| formula | space group | case | functional | γ_surf [J m⁻²] |
|---|---|---|---|---|
| Li₃GdSb₂ (011̄1) surface | P3̄m1 | - | r2SCAN | 0.6 |
| Ti₂Sn₃O₁₀ (110) surface | P4̄2₁m | - | r2SCAN | 1.0 |
| Mg₇Zn₁₆GeS₂₄ (010) surface | Pm | - | r2SCAN | 0.4 |
| Ti4MoCo | Cmmm | (001) surface | r2SCAN | 2.0 |